Simulation summary

An O atom (of a hydroxyl; neighbours Ga at 1.89 Å (which has 4 O), Zn at 2.00 Å (4 O); H at 0.969 Å; 0.97 Å from the defect) at interstitial H (charge +1; as a hydroxyl; nearest metals Ga at 2.4 Å, Zn at 2.4 Å, Ga at 2.6 Å, In at 2.9 Å and Ga at 3.1 Å) in In-Ga-Zn oxide (amorphous, 1:3:6 metal atomic ratio) was studied in r2SCAN ΔSCF (remark: a learned potential made the glass; without the cell's charged background, about 0.2 eV higher per unit of positive charge), where its O 1s core-level shift (CLS) from the mean O binding energy in the pristine film equals 1.63 eV.
Within LAK ΔSCF on r2SCAN geometries, an O atom (bonded to 1 Al at 2.14 Å, 2 Ti at 2.19 to 2.42 Å and 2 Hf at 2.20 to 2.32 Å; bonded to the added Al; 1.4 Å outside the electrode's outer plane that the polarization points towards) at Al on Ti's site (in the electrode's outer plane that the polarization points towards) in a stack of TiN(111)/o-Hf0.5Zr0.5O2/TiN(111) capacitor with 5.6 excess O atoms/nm² (remark: atoms' shifts narrowly missed their lab check; one small model of the interface; the oxide has a head-to-head domain wall) is found to have an O 1s binding energy shift with respect to the same atom without the defect of 0.06 eV.
Within PBEsol ΔSCF on r2SCAN geometries, a complex of a Mg-for-Ga substitution and an O vacancy in monoclinic Ga2O3 (charge -1, on the O site with 3 Ga at 1.84 to 1.94 Å and the Ga site with 6 O at 1.94 to 2.07 Å, atom: O with 2 Ga at 1.81 to 1.91 Å and 1 Mg at 1.97 Å, 2.0 Å from the defect) (remark: such values missed their lab check) is found to have an O 1s BE shift referenced to the same crystallographic site in the pristine host of -0.76 eV and a ΔEB(O 1s) relative to the perfect-crystal O site average of -0.98 eV.
An O atom (of a hydroxyl; neighbours Ga at 1.93 Å (which has 4 O), In at 2.13 Å (5 O); H at 1.000 Å; 1.0 Å from the defect) at interstitial H (charge -1; as a hydroxyl; nearest metals Ga at 2.4 Å, In at 2.5 Å, Zn at 2.7 Å, In at 2.9 Å and In at 3.0 Å) in low-density amorphous structure of InGaZnO4 at 4.75 grams per cubic centimetre was studied in LAK ΔSCF on r2SCAN geometries (remark: a learned potential made the glass; metals trap two of the electrons, and in HSE06 such forms are almost never as stable as charge +1; without the cell's charged background, about 0.2 eV higher per unit of positive charge), where its O 1s core-level shift (CLS) from the mean O binding energy in the pristine film equals 0.75 eV.
Within PBEsol ΔSCF on HSE06 geometries, an O atom (bonded to 1 Si at 1.61 Å and 1 Hf at 2.12 Å with an angle of 126°; 0.7 Å into the amorphous SiO2 from the interface) in a stack of o-Hf0.5Zr0.5O2(100) on a-SiO2 (remark: atoms' shifts narrowly missed their lab check; one small model of the interface; the alloy is an ordered stand-in; includes this model's interface dipole) is found to have a ΔBE(O 1s) vs. the o-Hf0.5Zr0.5O2 interior mean of -0.28 eV, an initial-state part of the O 1s shift (relative to the mean line inside the orthorhombic Hf0.5Zr0.5O2) of -0.94 eV and a final-state (screening) part of the O 1s shift (relative to the mean line inside the orthorhombic Hf0.5Zr0.5O2) of 0.66 eV.
Within PBEsol ΔSCF on r2SCAN+rVV10 geometries, an O atom (in Cl3MoO; bonded to Mo) of the adsorbed product of the step O-H* + MoOCl4 → O-MoOCl3* + HCl on (101) face of alpha-cristobalite SiO2 carrying 4.9 hydroxyls per square nanometre as single silanols (surface concentration Γ = 0.61 nm⁻²) (remark: not checked against measurements; the product may have lower forms; less sure, as electrons probably drifted into a level that the hole pulls down) is found to have an O 1s binding energy minus that of O bonded to Mo in gaseous MoOCl4 of -0.72 eV.
An O atom (neighbours Zn at 1.94 Å (which has 4 O), In at 2.16 Å (7 O), In at 2.20 Å (6 O), In at 2.20 Å (7 O); 3.12 Å from the defect) at an O vacancy holding one H (charge +1; as H on metal; the missing O was bonded to 2 In, 1 Ga and 1 Zn; nearest metals Zn at 1.8 Å, In at 2.0 Å, In at 2.1 Å, Ga at 2.8 Å and Ga at 3.5 Å) in amorphous In-Ga-Zn oxide (In:Ga:Zn = 3:1:2) was studied in LAK ΔSCF on r2SCAN geometries (remark: not checked against measurements; a learned potential made the glass; without the cell's charged background, about 0.2 eV higher per unit of positive charge), where its O 1s core-level shift (CLS) from the mean O binding energy in the pristine film equals -0.43 eV.
Within RPBE ΔSCF on r2SCAN+rVV10 geometries, an O atom (bonded to Ru) of intact adsorbed RuO4 on bare Cu(111) slab (surface concentration Γ = 1.14 nm⁻²) (remark: not checked against measurements; a charge-transfer final state, so the main line may lie higher) is found to have a chemical shift of the oxygen 1s binding energy relative to oxygen bonded to ruthenium in RuO4 vapour, corrected by adding the work function of the adsorbate-free surface of -4.87 eV.
An O atom (bonded to 2 Si at 1.64 Å with an angle of 158°; 3.9 Å from the defect's centre; 2.5 Å into the amorphous SiO2 from the interface) at a regular Si-Si bond with added H and OH (charge 0; 0.6 Å into the Si from the interface) in a stack of Si(001) with an overlayer of SiO2 (model 2) was studied in r2SCAN ΔSCF on HSE06 geometries (remark: atoms' shifts narrowly missed their lab check; one small model of the interface), where its O 1s binding energy shift with respect to the same atom without the defect equals 0.30 eV.
Within PBEsol ΔSCF on r2SCAN geometries, N in an interstitial position in HfZrO4 (Pc, no. 7) (polar orthorhombic phase, Hf and Zr in alternate (001) planes, charge -3, on the O site with 2 Zr at 2.04 to 2.16 Å and 1 Hf at 2.13 Å, atom: O with 1 Hf at 2.07 Å, 3 Zr at 2.12 to 2.67 Å, 1 N at 2.32 Å and 5 O at 2.38 to 2.66 Å, part of the defect) (remark: such values missed their lab check; metastable, as the same atoms form a lower defect) is found to have a ΔEB(O 1s) relative to the perfect-crystal O site average of -1.26 eV.
An O atom (of a hydroxyl; neighbours Ga at 1.88 Å (which has 4 O), In at 2.36 Å (5 O); H at 0.993 Å; 0.99 Å from the defect) at an O vacancy holding two H (charge +2; as one H on metal and a hydroxyl; the missing O was bonded to 3 In and 1 Ga; nearest metals Ga at 1.7 Å, In at 2.3 Å, In at 2.6 Å, In at 2.9 Å and In at 3.3 Å) in In-Ga-Zn oxide (amorphous, 3:1:1 metal atomic ratio) was studied in LAK ΔSCF on r2SCAN geometries (remark: a learned potential made the glass; without the cell's charged background, about 0.2 eV higher per unit of positive charge), where its O 1s core-level shift (CLS) from the mean O binding energy in the pristine film equals 1.60 eV.
An O atom (in CHO2; bonded to C, and to Al of the surface; one of 2 alike) of reacted HCOOH (split into CHO2 (on Al) and H (on N)) on bare AlN(10-10) surface (surface concentration Γ = 1.08 nm⁻²) was studied in r2SCAN ΔSCF on r2SCAN+rVV10 geometries (remark: not checked against measurements; other products may be lower; less sure, as electrons probably drifted into a level that the hole pulls down), where its O 1s binding energy minus that of O bonded to C in gaseous HCOOH equals -0.77 eV and its electronic relaxation part of the oxygen 1s XPS shift, referenced to O attached to C in HCOOH vapour equals -1.91 eV.
An O atom (of a hydroxyl; neighbours In at 2.11 Å (which has 6 O), In at 2.24 Å (5 O); H at 0.976 Å; 0.98 Å from the defect) at interstitial H (charge -1; as a hydroxyl; nearest metals In at 2.6 Å, In at 2.7 Å, Ga at 2.9 Å, Ga at 3.0 Å and Ga at 3.2 Å) in amorphous In-Ga oxide (In:Ga = 1:2) was studied in LAK ΔSCF on r2SCAN geometries (remark: a learned potential made the glass; metals trap two of the electrons, and in HSE06 such forms are almost never as stable as charge +1; includes a lasting rearrangement of the glass; without the cell's charged background, about 0.2 eV higher per unit of positive charge), where its O 1s core-level shift (CLS) from the mean O binding energy in the pristine film equals 0.54 eV.
Within HSE06 ΔSCF on r2SCAN+rVV10 geometries, an O atom (bonded to C, and to Hf of the surface) of intact adsorbed hexafluoroacetylacetone (enol) on (-111)-oriented monoclinic HfO2 after surface hydroxylation (2.3 × 10¹⁴ terminal and 2.3 × 10¹⁴ bridging OH groups/cm²) (surface concentration Γ = 0.76 nm⁻²) (remark: not checked against measurements; at best metastable, as a reacted form is lower; a bond of the surface opens) is found to have a core-level O 1s binding-energy shift (relative to O bonded to C in gaseous Hhfac) of -2.16 eV.
Within HSE06 ΔSCF, an O atom (bonded to 4 Al at 1.78 to 2.13 Å; 3.1 Å into the amorphous Al2O3 from the interface) in a stack of amorphous-Al2O3/ZnO(11-20) stack (remark: atoms' shifts narrowly missed their lab check; one small model of the interface; includes this model's interface dipole) is found to have an O 1s core-level shift with respect to the mean binding energy in the ZnO interior of -0.03 eV.
An O atom (neighbours Zn at 1.92 Å (which has 4 O), In at 2.07 Å (5 O), In at 2.10 Å (6 O), In at 2.42 Å (6 O); 1.86 Å from the defect) at an O vacancy (charge +2; the missing O was bonded to 3 In and 1 Zn; nearest metals Zn at 1.9 Å, In at 2.3 Å, In at 2.6 Å, In at 2.7 Å and In at 3.2 Å) in amorphous In-Zn mixed oxide with a molar In-to-Zn ratio of 2:1 was studied in r2SCAN ΔSCF (remark: not checked against measurements; a learned potential made the glass; without the cell's charged background, about 0.2 eV higher per unit of positive charge), where its O 1s core-level shift (CLS) from the mean O binding energy in the pristine film equals 0.77 eV.
An O atom (bonded to 3 Hf at 1.97 to 2.17 Å; 2.1 Å from the defect's centre; 2.2 Å into the amorphous HfO2 from the interface) at an O vacancy (charge 0; 4.1 Å into the amorphous HfO2 from the interface) in a stack of amorphous Al2O3 with an amorphous HfO2 overlayer was studied in HSE06 ΔSCF (remark: atoms' shifts narrowly missed their lab check; one small model of the interface), where its O 1s binding energy shift with respect to the same atom without the defect equals 0.09 eV.
The O atom (of those within 4 Å) whose 1s level changes most at an O vacancy (charge 0) in amorphous In-Zn mixed oxide with a molar In-to-Zn ratio of 1:3 was studied in HSE06 ΔSCF on r2SCAN geometries (remark: not checked against measurements; a learned potential made the glass; most sites may ionize in a larger cell; some sites aren't minima in HSE06; some sites include a lasting rearrangement of the glass), where its O 1s core-level shift (CLS) averaged over the 3 sites with 4 Zn as bonded neighbours and referenced to the mean O binding energy in the defect-free film equals -0.02 eV.
Within r2SCAN ΔSCF on r2SCAN+rVV10 geometries, an O atom (bonded to C, and to Ti of the surface; accepting an H bond from O) of intact adsorbed hexafluoroacetylacetone (enol) on bare TiN(100) (coverage 0.86 per nm²) (remark: not checked against measurements; at best metastable, as a reacted form is lower) is found to have a core-level O 1s binding-energy shift (relative to O bonded to C in gaseous Hhfac, after adding the adsorbate-free surface's work function) of -4.63 eV, an initial-state part of the O 1s shift (relative to O bonded to C in gaseous Hhfac, after adding the adsorbate-free surface's work function) of -2.28 eV and a final-state (screening) part of the O 1s shift (relative to O bonded to C in gaseous Hhfac, after adding the adsorbate-free surface's work function) of -2.35 eV.
Within HSE06 ΔSCF on r2SCAN geometries, O on C's site next to Sn on C's site in C (Fd-3m) (charge 0, atom: O with 2 C at 1.40 Å and 1 Sn at 1.88 Å, part of the defect) (remark: such values missed their lab check) is found to have an O 1s core-level binding energy shift relative to interstitial O in charge state 0 of 0.99 eV.
An O atom (neighbours Ga at 1.88 Å (which has 4 O), Ga at 1.98 Å (4 O), Ga at 2.05 Å (5 O), Zn at 2.15 Å (4 O); 3.74 Å from the defect) at an O vacancy holding one H (charge -1; as H on metal; the missing O was bonded to 3 Ga; nearest metals Ga at 1.3 Å, Ga at 2.0 Å, Ga at 2.4 Å, Ga at 3.0 Å and Ga at 3.5 Å) in amorphous Ga-Zn oxide (Ga:Zn = 5:1) was studied in HSE06 ΔSCF on r2SCAN geometries (remark: not checked against measurements; a learned potential made the glass; metals trap two of the electrons, and in HSE06 such forms are almost never as stable as charge +1; without the cell's charged background, about 0.2 eV higher per unit of positive charge), where its O 1s core-level shift (CLS) from the mean O binding energy in the pristine film equals 0.28 eV.
Within PBEsol ΔSCF on r2SCAN geometries, an O atom (bonded to 1 Ti at 1.96 Å and 2 Hf at 2.09 to 2.24 Å; 2.3 Å from the defect's centre; 2.1 Å into the amorphous HfO2 from the electrode's outer plane) at an O vacancy (2.1 Å into the amorphous HfO2 from the electrode's outer plane) in a stack of metal-insulator-metal stack (amorphous HfO2, TiN(001) electrodes, O excess of 5.2 atoms/nm²) (remark: atoms' shifts narrowly missed their lab check; one small model of the interface; the stack has a lower, rebuilt form; the shift's zero is unsure by a few tenths of an eV) is found to have an EB(O 1s) − ⟨EB⟩(O 1s in defect-free amorphous HfO2, 3–5.5 Å from the metal) of 0.45 eV, an initial-state term of ΔEB(O 1s) relative to the mean EB at 3–5.5 Å from the metal in defect-free amorphous HfO2 of 0.88 eV and an O 1s final-state shift relative to the mean line of defect-free amorphous HfO2 between 3 and 5.5 Å from the metal of -0.43 eV.
An O atom (neighbours Zn at 1.97 Å (which has 4 O), In at 2.17 Å (6 O), In at 2.17 Å (6 O), In at 2.22 Å (5 O)) in amorphous In-Zn mixed oxide with a molar In-to-Zn ratio of 1:1 (undefected host, quenched structure no. 3) was studied in HSE06 ΔSCF on r2SCAN geometries (remark: not checked against measurements; a learned potential made the glass), where its O 1s core-level shift (CLS) from the mean O binding energy in the pristine film equals -0.05 eV.
Within HSE06 ΔSCF on r2SCAN geometries, an O atom (of a hydroxyl; neighbours Zn at 2.06 Å (which has 4 O), In at 2.23 Å (5 O), In at 2.42 Å (6 O); H at 0.978 Å; 0.98 Å from the defect) at interstitial H (charge +1; as a hydroxyl; nearest metals Zn at 2.5 Å, In at 2.7 Å, In at 2.8 Å, In at 3.2 Å and In at 3.2 Å) in In-Ga-Zn oxide (amorphous, 2:1:1 metal atomic ratio) (remark: a learned potential made the glass; without the cell's charged background, about 0.2 eV higher per unit of positive charge) is found to have an O 1s core-level shift (CLS) from the mean O binding energy in the pristine film of 1.59 eV.